First-principles data

| Compound | Symmetry | Method | Remark | Result | experimental value |
|---|---|---|---|---|---|
| C24H10N2Na2O18Zn4 | C2/m, No. 12 | r2SCAN+rVV10 | - | computed least direct gap 3.36 eV | - |
| Tl2Ba3PuO9 | P-3m1 | DFT-HSE06 | - | computed least direct gap 1.83 eV | - |
| Au2 Ba1 S3 Se1 Si1 | P1, No. 1 | r2SCAN+rVV10 | - | computed least direct gap 1.52 eV; computed band gap with spin-orbit coupling 1.04 eV | - |
| Cs2SiCl5F | I4mm | DFT-HSE06 | - | computed least direct gap 5.07 eV; computed band gap with spin-orbit coupling 5.07 eV | - |
| Ba3AgBiO6 | R-3c | DFT-r2SCAN | - | computed least direct gap 1.99 eV; computed band gap with spin-orbit coupling 1.71 eV | - |
| Bi1 Cs5 O1 | Immm, No. 71 | DFT-HSE06 | - | computed least direct gap 0.70 eV; computed band gap with spin-orbit coupling 0.37 eV; computed least direct gap with spin-orbit coupling 0.42 eV | - |
| B1 Ba1 S3 | P1, No. 1 | GW (G0W0@r2SCAN) | - | computed least direct gap 3.21 eV; quasiparticle weight at valence top 0.77; quasiparticle weight at conduction bottom 0.80; computed band gap with spin-orbit coupling 3.18 eV; computed least direct gap with spin-orbit coupling 3.21 eV | - |
| Be1 O4 P1 Rb1 | Pna21, No. 33 | DFT-HSE06 | - | computed least direct gap 7.08 eV; computed band gap with spin-orbit coupling 7.08 eV | - |
| GaAsS4 | P21/c | DFT-HSE06 | - | computed least direct gap 2.82 eV; computed band gap with spin-orbit coupling 2.79 eV | - |
| Cl2 Cs1 I1 Sn1 | P21/m, No. 11 | DFT-HSE06 | - | computed least direct gap 2.97 eV; computed band gap with spin-orbit coupling 2.84 eV; computed least direct gap with spin-orbit coupling 2.84 eV | - |
| Fe15 O16 | C2/m, No. 12 | DFT-HSE06 | - | computed least direct gap 2.10 eV | - |
| C15H12Cl2O2 | P-1 | DFT-HSE06 | - | computed least direct gap 4.73 eV; computed band gap with spin-orbit coupling 4.69 eV | - |
| Na4 O7 P2 | P212121, No. 19 | DFT-HSE06 | - | computed least direct gap 6.42 eV; computed band gap with spin-orbit coupling 6.34 eV | - |
| O3 Rb3 Tl1 | C2/m, No. 12 | DFT-HSE06 | - | computed least direct gap 2.76 eV; computed band gap with spin-orbit coupling 2.75 eV; computed least direct gap with spin-orbit coupling 2.77 eV | - |
| H3 Na1 O6 Se2 | P21/c, No. 14 | GW (G0W0@r2SCAN) | - | computed least direct gap 7.49 eV; quasiparticle weight at valence top 0.79; quasiparticle weight at conduction bottom 0.83; computed band gap with spin-orbit coupling 7.34 eV; computed least direct gap with spin-orbit coupling 7.49 eV | optical gap 4.9 eV (single crystal, 298 K, approximate value, optical absorption edge) |
| Br5 Ca1 Rb1 Zn1 | C2/c, No. 15 | DFT-HSE06 | - | computed least direct gap 5.10 eV; computed band gap with spin-orbit coupling 4.96 eV; computed least direct gap with spin-orbit coupling 4.96 eV | - |
| Mg1 Mn4 O8 | Pc, No. 7 | DFT-HSE06 | - | computed least direct gap 2.28 eV | - |
| Ce1 Na2 O3 | C2/m, No. 12 | DFT-HSE06 | - | computed least direct gap 4.34 eV; computed band gap with spin-orbit coupling 4.26 eV | - |
| FrK5Br6 | C2/m | DFT-HSE06 | - | computed least direct gap 5.43 eV; computed band gap with spin-orbit coupling 5.25 eV; computed least direct gap with spin-orbit coupling 5.25 eV | - |
| Al1 Co2 F8 Na1 | P2/m, No. 10 | DFT-HSE06 | - | computed least direct gap 5.21 eV | - |
| Nd1 Se2 Tl1 | R-3m, No. 166 | GW (G0W0@r2SCAN) | 4f levels left out | computed least direct gap 3.19 eV; quasiparticle weight at valence top 0.79; quasiparticle weight at conduction bottom 0.79; computed band gap with spin-orbit coupling 2.24 eV; computed least direct gap with spin-orbit coupling 3.03 eV | - |
| Al1 Co1 Fe1 O4 | P4122, No. 91 | DFT-HSE06 | - | computed least direct gap 3.22 eV | - |
| RbScPuCl6 | P-31c | DFT-HSE06 | - | computed least direct gap 1.10 eV | - |
| MgAlO(AsO4) | C2/c | DFT-HSE06 | - | computed least direct gap 4.70 eV; computed band gap with spin-orbit coupling 4.51 eV | - |
| Ag1 F4 Sb1 | I41md, No. 109 | DFT-HSE06 | - | computed least direct gap 3.92 eV; computed band gap with spin-orbit coupling 3.50 eV; computed least direct gap with spin-orbit coupling 3.92 eV | - |
| Ca1 Cd1 F6 Na2 | P21/c, No. 14 | DFT-HSE06 | - | computed least direct gap 7.14 eV; computed band gap with spin-orbit coupling 6.95 eV | - |
| Cl4 Fe1 K1 | Pnna, No. 52 | DFT-HSE06 | - | computed least direct gap 3.77 eV | - |
| C12H24Al2F12N24Zn3 | R-3, No. 148 | DFT-HSE06 | - | computed least direct gap 5.62 eV; computed band gap with spin-orbit coupling 5.60 eV | - |
| Na2BeCl4 | Pnma | DFT-HSE06 | - | computed least direct gap 7.00 eV; computed band gap with spin-orbit coupling 6.99 eV | - |
| CsBiNb2O7 | Pmc21 | GW (G0W0@r2SCAN) | - | computed least direct gap 4.43 eV; quasiparticle weight at valence top 0.76; quasiparticle weight at conduction bottom 0.79; computed band gap with spin-orbit coupling 4.33 eV; computed least direct gap with spin-orbit coupling 4.43 eV | - |
| B2 Cl8 K1 Tl1 | R-3, No. 148 | DFT-HSE06 | - | computed least direct gap 6.62 eV; computed band gap with spin-orbit coupling 5.94 eV; computed least direct gap with spin-orbit coupling 6.07 eV | - |
| Hg1 Mg1 Te2 | P3m1, No. 156 | DFT-HSE06 | - | computed least direct gap 1.03 eV; computed band gap with spin-orbit coupling 0.74 eV; computed least direct gap with spin-orbit coupling 0.74 eV | - |